tetragonal CuAgZnAl (No. 99) was studied in DFT-r2SCAN, where its plasma energy ħω_p equals 7.69 eV, its square root of the mean-square Fermi velocity equals 12.9 ×10⁵ m/s, its bulk resistivity × electron mean free path equals 11.2 ×10⁻¹⁶ Ω m², its ħω_p,min equals 7.27 eV, its Drude plasma energy (maximum over directions) equals 7.89 eV and its ρ0λ along the best axis equals 10.8 ×10⁻¹⁶ Ω m². Within DFT-r2SCAN, monoclinic AgSc(SO4)2 (No. 12) is found to have an electron density-of-states effective mass of 4.0 m₀, a conduction band effective density of states Nc at 300 K of 2e+20 per cm³, an energy distance from the lowest conduction band to the next of 0.21 eV, a valence-band hole effective mass of 5.6 m₀, a density of states effective mass of holes of 9.7 m₀ and an effective density of states in the valence band at 300 K of 7.6e+20 per cm³. Within DFT-r2SCAN, Co6AgP4 (P-6m2) is found to have a cobalt 3d density of states at the Fermi energy per eV per cobalt atom of 0.30, a silver 4d density of states at the Fermi energy per eV per silver atom of 0.029 and a phosphorus 3p density of states at the Fermi energy per eV per phosphorus atom of 0.081. Within r2SCAN+rVV10, monoclinic C6H8CdI2N4 (No. 15) is found to have a principal component of the electric field gradient at the cadmium site of -8.90 ×10²¹ V/m², an EFG asymmetry (Cd) of 0.06, a principal component of the electric field gradient at the iodine site of -17.9 ×10²¹ V/m², an EFG asymmetry (I) of 0.06, a size of the I NMR quadrupolar coupling CQ of 298 MHz and a highest ν_NQR(I) of 89.4 MHz. Within DFT-r2SCAN, tetragonal YAgCr2O8 (No. 119) is found to have a theoretical electronic band gap of 1.29 eV. Within r2SCAN + spin-orbit coupling, cubic Fr2NaYCl6 (No. 225) is found to have a valence-band spin splitting of 0.00 meV, an α (VB spin splitting) of 0.00 eV Å, a ΔSO (conduction band) of 0.050 eV, a conduction-band spin splitting of 0.00 meV and a spin-splitting parameter α of the conduction band of 0.00 eV Å. Ag5Au6Al (Cmmm) was studied in DFT-r2SCAN, where its mean atoms-in-molecules (AIM) charge on Ag equals 0.17 e, its mean atoms-in-molecules (AIM) charge on Au equals -0.42 e and its mean atoms-in-molecules (AIM) charge on Al equals 1.64 e. orthorhombic Zr3CN2 (No. 71) was studied in DFT-r2SCAN, where its modulus of elasticity in shear equals 173 GPa, its elastic modulus (E) equals 423 GPa, its ν equals 0.22, its density ρ equals 7.00 g cm⁻³, its modulus of hydrostatic compression equals 251 GPa and its universal anisotropy index A^U equals 0.08.